rev-vdW-DF2 run on Hf3TiS2Se6 [P3m1] (remark: doubtful: the gap is so narrow that the bands may be crossed or inverted) finished: calculated band gap = 0.05 eV
HISS run on WCo2 [C2/m] finished: calculated band gap = 0.00 eV
HSE06 run on K2TlPO4 [Imm2], ε_biax = -1.5% in the (001) plane finished: calculated band gap = 5.01 eV
HSE06 run on FeCoPtAu5 [Pmm2] finished: calculated band gap = 0.00 eV
HSE06 run on KAlSeS [P-1], P-1 order with 71% unlike pairs finished: calculated band gap = 4.09 eV
r²SCAN run on Ca3Au2AgTl3 [P-62m], +3% biaxial strain in the (0001) plane finished: calculated band gap = 0.00 eV
TM run on NbMo2Se4Te2 [P-6m2], under uniaxial strain of +1.6% in the [11-20] direction, other dimensions fixed finished: calculated band gap = 0.00 eV
HSE06 run on inverse Heusler Mn2CoGe [F-43m], -2.25% biaxial strain in the (001) plane finished: calculated band gap = 0.00 eV
r²SCAN run on Cs6OSe2 [P-3m1], on the lattice of Rb6OSe2 finished: calculated band gap = 2.68 eV
PBEsol run on Pb2IrO4 [I4/mmm] finished: calculated band gap = 0.00 eV
HSE06 run on La2YIn3S6 [C2/m], ε_biax = +1.5% in the (010) plane finished: calculated band gap = 2.06 eV
r²SCAN run on ScNi2Ga7 [I4/mmm], on the lattice of ScPt2Ga7 finished: calculated band gap = 0.00 eV
vdW-DF2 run on MgCdO2 [P4/mmm] finished: calculated band gap = 0.41 eV
PBEsol+U run on DyLi2Pb [Fm-3m], same cell size and shape as DyPd2Pb finished: calculated band gap = 0.00 eV
HSEsol run on Co4RhNi [P-6m2] finished: calculated band gap = 0.00 eV
HSE06 run on y-yttrium disilicate, ε_biax = -2% in the (001) plane finished: calculated band gap = 7.10 eV
HSE06 run on ScRhSnAl4 [P4/mmm], +1% equibiaxial strain in (100), other strain components zero finished: calculated band gap = 0.00 eV
PBEsol run on HfIrNi [Cmcm] finished: calculated band gap = 0.00 eV
GW (G0W0@PBE) run on ZnHF [Pmn21], same cell size and shape as MgHF finished: calculated band gap = 3.54 eV
HSE06 run on Zr4Pt2NiPd [Pm], ε_biax = +0.8% in the (001) plane finished: calculated band gap = 0.00 eV
r²SCAN run on orthorhombic iridium monosilicide, ε_biax = +1% in the (001) plane finished: calculated band gap = 0.00 eV
HSE06 run on CdGe2Br6 [C2/m], same cell size and shape as PbGe2Br6 finished: calculated band gap = 3.25 eV
HSE06 run on LiNbS3 [R-3] finished: calculated band gap = 1.88 eV
HSE06 run on AgAuSiSSe2 [P21] (remark: doubtful: the cells may differ in a second way, such as a distortion that only some of them made, so their differences needn't come from the stated change) finished: calculated band gap = 2.80 eV
PBEsol+DMFT run on HfMoWN3 [Imm2], at 2.5 GPa finished: calculated band gap = 0.00 eV
PBEsol+SOC run on Pt5CuAl4 [P4/mmm] finished: calculated band gap = 0.00 eV
LC-ωPBE run on SiBi4Te7 [P-3m1], -1.5% biaxial strain in the (0001) plane finished: calculated band gap = 4.56 eV
r²SCAN run on wurtzite zinc oxide, applied [11-20]–[1-100] shear of +2.25% finished: calculated band gap = 1.20 eV [measured: unstrained ZnO (hexagonal, P63mc): band gap = 3.3 eV]
HSE06 run on Pb5SnS3Te3 [P3m1] finished: calculated band gap = 0.76 eV
optB88-vdW run on AgAuZnSiS4 [I-4], ε_biax = -1% in the (001) plane finished: calculated band gap = 0.97 eV
r²SCAN run on Ag4Hg5Al [P4/mmm] finished: calculated band gap = 0.00 eV
M06-2X run on SiGe5N8 [Pm], applied [001]–[010] shear of +3.6% finished: calculated band gap = 7.49 eV